Simulation summary

[PBEsol on HSE06 geometries] diamond cubic Si, Sb_Si–V_Si pair, charge 0, spin 1/2, about Cs symmetry, nucleus: Si with 4 Si at 2.35 to 2.36 Å, 3.83 Å from the atom with the most spin, mean of 2 alike (remark: the ground state is unsure; the isotropic part lacks core polarization): ²⁹Si isotropic hyperfine coupling constant = -23.1 MHz, b(²⁹Si) (A∥ = a + 2b) = -4.14 MHz